DFT results

[DFT-r2SCAN] Pt2Pb in Fd-3m: E_form = -0.16 eV per atom
[r²SCAN+rVV10] PdReCl6 in P-1: E_form = -0.78 eV per atom
[r²SCAN+rVV10] RbGdTe4 in P4/nbm: E_form = -1.11 eV per atom
[r²SCAN+U] AlMoO3 in R-3: E_form = -2.64 eV per atom
[r²SCAN+U] NaCrTiO4 in P21/m: E_form = -2.70 eV per atom
[DFT-PBE] L21 Ni2HfGa: E_form = -0.54 eV per atom
[DFT-r2SCAN] Ca3P3N7 in P2/c: E_form = -1.16 eV per atom
[r²SCAN+rVV10] Cu5Se2S10 in P2/m: E_form = -0.14 eV per atom
[r²SCAN+rVV10] BaAl3Ge in I4mm: E_form = -0.34 eV per atom
[DFT-HSE06] CsAuTe2 in Cmcm: E_form = -0.60 eV per atom
[DFT-r2SCAN] Ca2MnRuO6 in P21/c: E_form = -2.35 eV per atom
[DFT-r2SCAN] NaSrP in P-62m: E_form = -0.99 eV per atom
[r²SCAN+U] CoHfF6 in P-1: E_form = -3.43 eV per atom
[DFT-PBE] LaTe2 in P4/nmm: E_form = -1.40 eV per atom
[r²SCAN+U] MnMo2O7 in R-3m: E_form = -1.96 eV per atom
[DFT-PBE] TbPd2Ge in Pnma: E_form = -0.91 eV per atom
[DFT-PBE] FeV(BO3)2 in R-3: E_form = -2.05 eV per atom
[DFT-r2SCAN] NaCuTe in P4/nmm: E_form = -0.58 eV per atom
[DFT-r2SCAN] BeB2C2 in P-3m1: E_form = 0.04 eV per atom
[r²SCAN+U] FeO2 in R-3: E_form = -1.13 eV per atom
[r²SCAN+rVV10] BaFe2Ge2 in I4/mmm: E_form = -0.24 eV per atom
[DFT-r2SCAN] Ni12Zn2P7 in P-6: E_form = -0.41 eV per atom
[DFT-r2SCAN] HfMn6Ir6 in Cmmm: E_form = -0.51 eV per atom
[r²SCAN+D4] PI4Br in R3m: E_form = -0.14 eV per atom
[DFT-PBE] LaFeGe3 in I4mm: E_form = -0.53 eV per atom
[DFT-PBE] MnFeGe3 in P3m1: E_form = 0.03 eV per atom
[DFT-r2SCAN] HfVAl in R-3m: E_form = -0.30 eV per atom
[DFT-r2SCAN] NaSe in P-6m2: E_form = -0.97 eV per atom [experiment: NaSe (P-62m): formation enthalpy = -194.2 kJ/mol, or -1.006 eV/atom]
[r²SCAN+rVV10] Na3Co3Te2O12 in P-1: E_form = -1.40 eV per atom
[DFT-r2SCAN] Cs2MgSn4 in F-43m: E_form = -0.25 eV per atom
[DFT-r2SCAN] SrBeO2 in Cmce: E_form = -2.98 eV per atom
[PBE0] SrSiF6 in F-43m: E_form = -3.65 eV per atom